* gas-phase reaction CH2CHNH2 → CH2CHNH + H: a collision-limit estimate on PBE0-D3(BJ) with Lindemann falloff (remark: not checked against measurements) log k upper limit (base 10, k in s⁻¹) at 300 °C and 100 Pa N2 -16.5
* fcc Ir(111) / Ti-terminated C49 TiSi2(010) junction, listed from the bottom up, matched at 12:6 surface cells, strained by up to 2.1%, each crystal's close-packed rows turned from the last one's by 14°: PBEsol + Landauer transport (remark: the same calculation in r2SCAN missed its lab check on sharp joins of pure metals; an idealized interface; may not be converged) resistance-area product 6.96 fΩ m², mean electron reflection probability for incidence from the lower Ir 94.5 %, mean R for electrons entering the interface from the upper TiSi2 53.2 %, Landauer conductance divided by cross-sectional area 0.1061 ×10¹⁵ S/m²
* amorphous InGaZnO4 of low density (5.53 g/cm³), In atom (bonded to 5 O at 2.03 to 2.26 Å), defect-free, quenched sample 7: r2SCAN with semicore states (remark: such values missed their lab check, which had only other elements; a learned potential made the glass) ¹¹⁵In NQCC (C_Q) -384 MHz
* Ti3Al (amorphous), melt-quenched: GGA-PBEsol (remark: a learned potential made the glass) characteristic distance from Al to its nearest Al neighbour 2.66 angstrom, typical Al→Ti NN distance 2.66 angstrom, characteristic distance from Ti to its nearest Ti neighbour 2.65 angstrom
* aqueous cleavage of the Si-O bond of Si(OH)2-O in the ring Si(OH)2O(SiH2O)4 (a cluster model of SiO2) by acid hydrolysis with H3O⁺, 3 further explicit waters, etchant at 1 mol/L, associative path: ωB97M-V/SMD//B3LYP-D4 (remark: this method missed its lab check; probably too high, as the hydronium must stay beside the bond) ΔG‡ component at 25 °C from the electronic energy in vacuum -13.6 kJ mol⁻¹, continuum solvation component of the Gibbs free energy barrier at 25 °C 30.3 kJ mol⁻¹, ZPE part of the Gibbs barrier (25 °C) 7.0 kJ mol⁻¹, thermal enthalpy contribution to the Gibbs free energy of activation at 25 °C -5.9 kJ mol⁻¹, entropic contribution (−TΔS‡) to the Gibbs free energy of activation at 25 °C 69.5 kJ mol⁻¹
* 4H-SiC in P63mc, Si on C's site, on the quasi-cubic site of C, net spin 1 μB at charge +1 and 0 μB at charge 0: r²SCAN (remark: such barriers missed their lab check, and real ones can be far lower) hole capture barrier Eb (classical, CCD, initial charge state q = 0) 0.03 eV, Marcus-theory energy barrier to hole capture, initial charge 0 0.03 eV
* SiCl2N(CH3)2 adspecies on the Si termination of tetragonal MoSi2(112): rev-vdW-DF2 minimum adsorbate–surface N–Si distance 1.94 angstrom, minimum adsorbate–surface Si–Mo distance 2.50 angstrom, shortest Si_ads–Si_surf distance 2.64 angstrom, d_C–N of the adsorbed species 1.49 angstrom, d_N–Si of the adsorbed species 1.92 angstrom, longest Si-Cl bond length in the adsorbate 2.13 angstrom
* Σ43 (335)[1-10] symmetric tilt grain boundary in fcc Rh: r²SCAN (remark: a lower structure may exist) minimum Rh-Rh distance 2.55 angstrom
* aqueous-phase Si–O bond scission in the SiO2 model cluster Si(OH)3-OSi(OH)3 by H2O with the assistance of ethylenediamine (EDA), 3 further explicit waters, etchant at 1 mol/L, associative path: LC-ωPBE-D3(BJ)/SMD//B3LYP-D4 (remark: this method missed its lab check; the change with temperature is unreliable) per-bond log10 TST rate (rate in s⁻¹) for 1 M etchant at T = 80 °C 4.9
* Ti adatom overlayer on N/Ti-terminated TiN(100), 1.07 nm² cell: RPBE//rev-vdW-DF2 (remark: not checked against measurements; lies above a mixture of thinner and denser layers in rev-vdW-DF2; the program warned about an electronic state) average formation energy per adsorbate at a coverage of 7.5 nm⁻², relative to bulk Ti 0.65 eV, average formation energy per adsorbate at a coverage of 13.0 nm⁻², relative to bulk Ti 0.29 eV
* tetragonal SnO, point defect Bi_Sn: r2SCAN+rVV10 with HSE06 band edges (remark: this method missed its lab check) max. stable charge state q 1 e, lowest stable defect charge state 0.00 e
* the reaction Co(tmeda)Cl2* → Co(CH3N(CH3)CH2CHN(CH3)CH3)Cl2* + H* on Si-terminated CoSi2(111), tmeda: tetramethylethylenediamine: optB88-vdW//rev-vdW-DF2 (remark: this method puts whole depositions too far uphill; a bond is so stretched that an adsorbate may be little more than its pieces) ΔrE for separately adsorbed species -0.38 eV
* gaseous As(vinyl)3, name: trivinylarsine: ωB97X-D3(BJ) centre-to-ligand As–C distance 1.940 angstrom, C-As-C bond angle (min.) 96 deg, widest C–As–C angle 98 deg
* Si0.5Ge0.5(100)-p(2×2) (clean, buckled dimers), one impact of a neutral 25 eV Ar atom, incident along the normal, on a line that passes 0.68 Å from Ge 4.4 Å below the top and 1.25 Å from Si 5.8 Å below the top, slab at 0 K, depths below the host's highest atom, negative above it: r2SCAN molecular dynamics (remark: one trajectory, not a mean) slab kinetic energy at 1.2 fs 0.00 eV, slab kinetic energy at 7.1 fs 0.00 eV, slab kinetic energy at 13 fs 0.00 eV, slab kinetic energy at 19 fs 0.01 eV, slab kinetic energy at 25.1 fs 0.08 eV, slab kinetic energy at 31.5 fs 0.32 eV
* wurtzite ZnO with 4.17% Li and 4.17% Ga on the cation sublattice, stress-free, one quasi-random Zn44Li2Ga2O48 cell: LDA (remark: not checked against measurements) static dielectric tensor component ε11 = ε22 at constant strain (3 ∥ c) 9.22, ε33^S (static) 9.99
* second transition state in the aqueous oxidation of the Si-Si bond of SiH2(OH)-Si(OH)3 (a cluster model of silicon) by HO2⁻, 3 further explicit waters, etchant at 1 mol/L, multistep oxidation; at this point: Si-O forms, Si-Si breaks, O-O breaks and H transfer: B3LYP-D4/C-PCM Si–Si distance to the leaving group 2.431 angstrom, absolute value of the imaginary frequency 257 cm⁻¹
* CH2CHCHC adsorbed on Ru(10-11): rev-vdW-DF2 (remark: this method missed its lab check) formation energy (reference species: CH4(g), H2(g)) 2.34 eV
* CH2CH adsorbed on the (110) facet of Mo3Si with Si as the terminating layer: rev-vdW-DF2 minimum adsorbate–surface C–Si distance 1.87 angstrom, minimum adsorbate–surface C–Mo distance 2.42 angstrom, longest C-H bond length in the adsorbate 1.10 angstrom, d_C–C of the adsorbed species 1.39 angstrom
* Cl-doped SnO2 (P42/mnm, 1.04% of O sites substituted, 5.7×10²⁰ cm⁻³), periodic array of neutral dopants, at the undoped r2SCAN lattice, site symmetry mm2, no spin-orbit coupling: r²SCAN (remark: not checked against measurements; another form is close in energy, and other methods may prefer it) Fermi energy measured from the bottom of the conduction band in the dopant-free host with as many added electrons and a uniform neutralizing background 0.900 eV
* gaseous MnI(CO)5, name: pentacarbonyliodomanganese: binary-encounter-Bethe (BEB) theory on Hartree-Fock orbitals with an ωB97M-V threshold (remark: not checked against measurements; its ionization threshold is unsure; Hartree-Fock's electronic state may differ from DFT's) total electron-impact ionization cross section at 70 eV 19.9 Å², total electron-impact ionization cross section at 100 eV 20.0 Å², total electron-impact ionization cross section at 200 eV 16.9 Å², total electron-impact ionization cross section at 500 eV 10.5 Å², total electron-impact ionization cross section at 1000 eV 6.53 Å²
* gas-phase reaction Pt(MeCp)Me3 + H2 → Pt(MeCp)HMe2 + CH4: ωB97M(2)//PBE0-D3(BJ) (remark: not checked against measurements; oxidative addition wasn't searched) HTS − ΣH(separated reactants) at 298 K, one step 192.8 kJ mol⁻¹
* tetragonal (P42/nmc) Hf0.5Zr0.5O2 with Ta on 3.12% of the cation sites and N on 1.56% of the anion sites, stress-free, one quasi-random Zr16Hf15TaO63N cell: r2SCAN+rVV10 (remark: not checked against measurements) shortest pseudocubic lattice parameter 5.063 angstrom, intermediate pseudo-cubic cell parameter 5.065 angstrom, pseudocubic long-axis length 5.192 angstrom
* the reaction CH3C(CH2)NC(CH3)NC(CH2)CH3* → CH3C(CH2)NC(CH3)NCCH3* + CH2* on Ni-terminated δ-Ni2Si(100) (axes b < a < c): RPBE//rev-vdW-DF2 (remark: not checked against measurements) ΔrE for separately adsorbed species 1.06 eV
* antiperovskite Y3AlC, r2SCAN structure: r2SCAN + SOC (remark: its Fermi surface is small, so slight doping could change this greatly) vF (Fermi-surface average) 2.64 ×10⁵ m/s
* amorphous HfO2 with no terminating surface groups, reaction BuSH → SBu* + H* (by S-H scission; BuSH = butanethiol), 1.19 nm² cell: rev-vdW-DF2//r2SCAN+rVV10 (remark: not checked against measurements; one patch of a glass that a learned potential made) reaction energy before product desorption, relative to the separated reactants, with the surface annealed -1.95 eV
* cubic CoAl in Pm-3m, unsupported nanowire of diameter 0.42 nm with its axis along [111], made, 6 atoms per repeat, as Al3Co3, 300 K, current along the wire: GGA-PBEsol (remark: not checked against measurements) ballistic electrical conductance for a chemical potential shift of -0.2 eV 2.81 G₀, ballistic electrical conductance for a chemical potential shift of -0.1 eV 3.14 G₀, ballistic electrical conductance for a chemical potential shift of +0.1 eV 3.36 G₀, ballistic electrical conductance for a chemical potential shift of +0.2 eV 2.27 G₀
* amorphous multicomponent oxide with In, Ga and Zn cations in a mole ratio of 1:3:6, Zn atom (bonded to 4 O; to 5 O without the defect; 3.51 Å from the defect) at an O vacancy holding one H (charge -1; as H on metal; the missing O was bonded to 1 Ga and 3 Zn; nearest metals Zn at 1.4 Å, Zn at 1.4 Å, Zn at 1.6 Å, Zn at 3.4 Å and Zn at 3.4 Å): r²SCAN (remark: not checked against measurements; a learned potential made the glass; metals trap two of the electrons, and in HSE06 such forms are almost never as stable as charge +1; without the cell's charged background, about 0.2 eV higher per unit of positive charge; with the core hole its sign may differ) Zn 1s XPS binding energy shift (initial-state approximation) referenced to the mean of all Zn sites in the defect-free film 0.15 eV, initial-state contribution to the Zn 1s binding energy shift, referenced to the same atom with no defect present 0.13 eV
* the gas-phase reaction SiMe(OMe)3 + H2O → SiMe(OH)(OMe)2 + MeOH: PBE0-D3(BJ) (remark: not checked against measurements; the barrier from the reactants' complex may be much higher) HTS − ΣH(separated reactants) at 298 K, one step 88.7 kJ mol⁻¹, entropy change from separated reactants to the transition state of one step (298 K, 1 bar) -177 J/(mol K)
* adsorbate-free Ir(111), In atom (in Cl2In; bonded to 2 Cl, and to 3 Ir of the surface) of reacted InCl3 (split into Cl2In (on Ir) and Cl (on Ir)), coverage 0.98 per nm²: r2SCAN ΔSCF on r2SCAN+rVV10 geometries (remark: its lab check passed, but had no case like this; its calibration, in a metal, may not carry over; other products may be lower) In 3d5/2 BE (vs. EF, one-point calibration to experiment) 443.95 eV
* single interstitial Zn atom in a-CaMgSi2O6, charge +1, Fermi level at mid-gap, mean over cells' lowest sites: r²SCAN (remark: not checked against measurements; a learned potential made the glass) solution energy relative to bulk Zn 1.53 eV, solution energy relative to an isolated Zn atom 0.05 eV
* gaseous Si(NEt2)⁻, triplet, anion of: (diethylamido)silicon: ωB97X-D3(BJ) (remark: a ground state's spin is unsure; more diffuse functions might bind the anion more) internuclear separation R(Si–N) 1.804 angstrom
* amorphous multicomponent oxide with In, Ga and Zn cations in a mole ratio of 1:3:2, O vacancy (charge +1; the missing O was bonded to 1 In and 3 Ga; nearest metals Ga at 1.6 Å, Ga at 1.8 Å, Ga at 2.3 Å, In at 2.4 Å and Ga at 3.2 Å): HSE06 on r2SCAN geometries (remark: not checked against measurements; a learned potential made the glass; this form is never the stable one in HSE06) rms EPR linewidth ΔB_rms (whole pattern, In, Ga and H hyperfine structure) 36.9 mT, standard deviation of the complete electron paramagnetic resonance line shape from hyperfine coupling to all indium, gallium and hydrogen nuclei but the single largest contributor 24.9 mT, unpaired-spin participation ratio relative to the cell size (about 170 atoms) 0.050